DFT results

With HSE06, we obtain for trigonal Cd3S2Te (space group P3m1) a calculated max. energy gap near EF of 0.751 eV and a calculated E_LUMO − E_HOMO of 0.751 eV.
Calculations on trigonal ordered KPbAs0.5Sb0.5 (space group P3m1) with LAK yield a calculated max. energy gap near EF of 0.562 eV and a calculated E_LUMO − E_HOMO of 0.562 eV.